compound & symmetry & system & functional & remark & ionization energy [eV] \\
\hline
Sn4GeS5Se5 & - & neutral vacancy on the sulfur sublattice (V_{S}) (site 2 of 5) in a sheet, 30 atoms per supercell & r²SCAN+rVV10 & doubtful & 6.32 \\
orthorhombic BaMg2O3 & Immm & (100) face, 3.5 Å slab & HISS & - & 5.54 \\
rhombohedral CsHSe & R3m & (11-20) face, 16.8 Å slab & r²SCAN & - & 4.55 \\
orthorhombic AgInTiS3 & Cmcm & (010) face, 15.1 Å slab & mBEEF & - & 4.54 \\
monoclinic Ga3Al2P5 & C2 & (100) face, 12.9 Å slab & HISS & - & 5.45 \\
AsO2 & - & selenium at the oxygen position (Se_{O}) (site 1 of 3) in a sheet, sublattice concentration 1/16 & HSE & doubtful & 8.34 \\
orthorhombic BeZn2Te3 & Imm2 & (100) face, 10.4 Å slab & r²SCAN+rVV10 & - & 5.48 \\
rhombohedral Mg2Cd3SSe4 & R3m & (11-20) face, 6.3 Å slab & GGA-PBEsol & - & 5.79 \\
rhombohedral Li4SrAs2 & R-3m & (11-20) face, 6.6 Å slab & r²SCAN & - & 3.93 \\
anatase HfO2 & - & (110) face, 4.2 Å slab & HSE06@PBE & - & 6.56 \\
monoclinic ScCuSe2 & C2/m & (100) face, 12.5 Å slab & HSE12s & - & 5.42 \\
trigonal BiGaTeO6 & P312 & (11-20) face, 10.4 Å slab & HSE & - & 7.83 \\
tetragonal HgZn2SSe2 & I-4m2 & (100) face, 6.0 Å slab & HSE & - & 5.94 \\
hexagonal YTlSSe & P63mc & (11-20) face, 10.1 Å slab & HSE & - & 4.58 \\
YFeO3 orthoferrite & - & (001) face, 7.7 Å slab & HSE & doubtful: the run may have ended in a false, metastable or unconverged electronic or spin state & 5.19 \\
tetragonal Ba2InO3F & P4/nmm & (100) face, 6.2 Å slab & GGA-PBEsol & - & 4.14 \\
monoclinic Sn2PtSe6 & C2/m & sheet, 2L & HSE & doubtful: this k-mesh is coarse for a metal & 6.17 \\
rhombohedral Mg2Zn3S3Te2 & R3m & (11-20) face, 6.1 Å slab & GGA-PBEsol & - & 5.64 \\
NaLiBe2P2 & P-3m1 & (11-20) surface, 3.6 Å film & HSE & - & 4.63 \\
rhombohedral BaSrCl4 & R-3m & (11-20) face, 7.5 Å slab & r²SCAN & - & 6.24 \\
monoclinic RbAgHgTe2 & C2/m & (100) face, 20.6 Å slab & GGA-PBEsol & - & 3.93 \\
monoclinic ScSe2 & C2/m & (001) face, 20.9 Å slab & BLYP & - & 4.81 \\
BaGaAlTe4 & - & (100) film, about 8 Å thick (on the ordered crystal's own axes), with S for the outermost Te & HSE & - & 5.92 \\
monoclinic CoAsO4 & C2/m & sheet, 2L & r²SCAN & - & 7.79 \\